DFT results

| formula | space group | functional | heat of formation [eV per atom] |
|---|---|---|---|
| Er₂Mn₁₂P₇ | P6̄, #174 | r2SCAN | -0.77 |
| Ca₈GaRh₂ | Cm, #8 | r2SCAN | -0.26 |
| C₁₆H₁₆Np | P2₁/c, #14 | r2SCAN+rVV10 | -0.04 |
| BaMg30CoO32 | P4/mmm | r2SCAN+U | -2.90 |
| Ba₂Ge₃SiZn₄ | P4̄m2, #115 | r2SCAN | -0.40 |
| Cs₂F₇Zn₂ | Cmmm, #65 | r2SCAN | -2.52 |
| CuRh₂Zn | Cm, #8 | r2SCAN | -0.13 |
| CsO₄OsRb₂ | I4̄m2, #119 | r2SCAN | -1.49 |